First-principles data

CoK₂N₆NaO₁₂ (space group Fm3̄), neutral N vacancy, 44-atom cell by PBEsol → total spin magnetic moment of the cell 1 μB, highest spin moment of any atom 0.333 μB
fergusonite LaNbO₄, substitutional Se on the Nb site, 1 in 4 by vdW-DF2 → total spin magnetic moment of the cell 1.001 μB, highest spin moment of any atom 0.236 μB
Ge₂HfO₈Ti (space group Cm), substitutional F on the O site (site 4 of 8), 1 in 24 by LDA+U → total spin magnetic moment of the cell 1 μB, highest spin moment of any atom 0.882 μB
stannite Cu₂GeSe₄Zn, substitutional Fe on the Cu site, 1 in 8 by r2SCAN (remark: doubtful: the moment doesn't fit the electron count, so bands are partly filled on this k-mesh) → total spin magnetic moment of the cell 3.37 μB, highest spin moment of any atom 3.115 μB